DFT results

ordered Zr0.5Ti0.5N (space group R-3m), neutral Ti vacancy, 28-atom supercell, elemental reference states / LAK (remark: doubtful: it includes the strain energy of another functional's geometry) / defect formation energy 2.10 eV
Hf2ZrPtS8 (space group P-1) / PET-OMat-S+D3(BJ) (machine-learned potential) (remark: doubtful: the cell and its end members may not have kept one structure) / ΔH_mix relative to HfPtS4 (C2/m) and HfZrS4 (C2/m) 28.27 meV per atom
ordered In0.5Ga0.5S (space group P-3m1), isolated sheet, 2 ML / r²SCAN+rVV10 / cleavage energy Ecl 0.26 J/m²
SnGeSi14 (space group P-42m), Ga substituting for Si (site 5 of 5), 1 in 28 / PW91 / computed HOMO-LUMO gap 0.000 eV
La2O3 (space group P-3m1), (0001) surface, 5.9 Å film / DFT-LDA / surface energy σ 0.92 J/m²
zinc-blende Si0.5Ge0.5 / PW91 / computed electronic band gap 0.62 eV; vs experiment: Si0.5Ge0.5 (alloy, amorphous): optical gap 1.45 eV (film, hydrogenated a-Si,Ge:H, about 50 at.% Ge, glow discharge, Tauc plot)
ordered GaTe0.25Se0.5S0.25 (space group Cm) / r²SCAN+D3(BJ) / average volume per atom 25.3 Å³/atom
ordered In0.5Al0.5As0.5Sb0.5 (space group P3m1), substitutional Sn impurity at the In site, 1 out of 9 / DFT (PBEsol) / lattice constant a 4.341 Å / c lattice constant 7.078 Å / ⟨dNN⟩ (dopant site, 4-fold coordination) 2.737 Å / per-atom volume change ΔV/V0 0.500 %
Li4RhH4 (space group I4/m), F substituting for H, 1 in 16 / r2SCAN meta-GGA / near-Fermi-level density of states (DOS, window half-width ≈ 0.4 eV) 0.125 states/eV per atom
SrAlGe (11-20) surface (space group P-6m2), t_film = 6.5 Å / r2SCAN meta-GGA / near-Fermi-level density of states (DOS, window half-width ≈ 0.2 eV) 0.349 states/eV per atom
MoPt2Si3 (space group Pmc21), neutral Pt vacancy (5-fold site), 24-atom cell, from the pure elements / r²SCAN+rVV10 (remark: doubtful: it includes the strain energy of another functional's geometry) / defect formation energy 2.73 eV
Bi2Sb2Se3Te3 (space group Cm), (010) surface, 6.3 Å film / PET-OMat-S (machine-learned potential) / surface energy σ 0.25 J/m²
Sc2Ge2S5 (space group P-3m1), isolated sheet, number of layers: 1 / LAK / electron affinity 4.75 eV
SnPtSSe3 (space group P3m1), N substituting for S, 1 in 4 / DFT-LDA (remark: doubtful: it includes the strain energy of another functional's geometry) / substitution energy 1.96 eV
Mg2B2O5 (space group P-1), substitutional N impurity at the O site (site 1 of 5), x_N = 10% / r2SCAN meta-GGA / total spin magnetic moment of the cell 1 μB / highest spin moment of any atom 0.603 μB
ordered InP0.2As0.8 (space group R3m) / MACE-MPA-0 (machine-learned potential) / bulk modulus B0 56 GPa
W2MoSi6 (space group C222) / DFT-LDA / lattice constant a 4.552 Å / unit-cell parameter b 7.891 Å / c lattice constant 6.558 Å
CGeSi6 (space group P3m1), substitutional Sb impurity at the Ge site, 1 out of 4 / DFT (PBEsol) / near-Fermi-level density of states (DOS, window half-width ≈ 0.4 eV) 0.124 states/eV per atom
Al2GaP2As (space group P3m1), (11-20) surface, 3.9 Å film / MACE-MPA-0+D3(BJ) (machine-learned potential) / surface energy σ 0.92 J/m²
HfSi4C5 (space group I-4), neutral Si on the C site (next to 1 Hf and 3 Si), 40-atom supercell, elemental reference states / vdW-DF-cx (remark: doubtful: it includes the strain energy of another functional's geometry) / defect formation energy 3.03 eV
SnGeSSe3 (space group Pm) / SCAN (remark: doubtful: it includes the strain energy of another functional's geometry) / formation energy -0.23 eV atom⁻¹
GaBSb2 (space group R3m), (11-20) surface, 8.1 Å film / DFT (PBE) / average nearest-neighbor distance 2.368 Å / vertical distance between the film's topmost and bottommost nuclei 7.256 Å / smallest interatomic separation 2.251 Å
AgP2BiS6, Pb substituting for P (site 1 of 2) in a sheet, 1 in 6 / DFT (PBE) / lattice constant a 6.571 Å / separation of the outermost nuclei along the surface normal 3.849 Å / ⟨dNN⟩ (dopant site, 4-fold coordination) 2.565 Å / ΔA_atom/A_atom 3.410 %
HfSnSe4 (space group C2) / r²SCAN+rVV10 / computed electronic band gap 1.19 eV
GaSb, (110) thin film, roughly 11 angstroms thick / DFT (PBE) / lattice constant a 4.394 Å / unit-cell parameter b 6.215 Å / average nearest-neighbor distance 2.676 Å / separation of the outermost nuclei along the surface normal 9.297 Å
CuCrS2 (11-20) surface (space group R3m), t_film = 6.9 Å / r2SCAN meta-GGA / highest spin moment of any atom 2.869 μB
TiPdGe (space group P31m) / DFT (PBE) / near-Fermi-level density of states (DOS, window half-width ≈ 0.4 eV) 0.663 states/eV per atom
Ni2AsI, (11-20) thin film, slab thickness of about 8 Å, indexed in the ordered cell, I atoms nearest the surface replaced with Cl / DFT (PBE) / average nearest-neighbor distance 2.339 Å / separation of the outermost nuclei along the surface normal 7.310 Å / substituent–host nearest-neighbor distance in the film 2.247 Å
LiInS2 (11-20) surface (space group R3m), t_film = 5.6 Å / HSE06@PBE / electron affinity 3.38 eV
Ba2CaPbTi4O12 (space group I4mm) / r2SCAN meta-GGA (remark: doubtful: it includes the strain energy of another functional's geometry) / ΔH_mix relative to BaPbTi2O6 (P4mm) and BaCaTi2O6 (P4mm) 2.591 meV per atom
quartz (SiO2) (space group P3_121), (0001) surface plane, t_film = 7.3 Å / DFT (PBE) / electron affinity 4.78 eV; vs experiment: SiO2 (phase not stated): electron affinity 0.9 eV
ordered Al0.5In0.25Ga0.25Sb (space group P-42m) / WC / computed electronic band gap 0.26 eV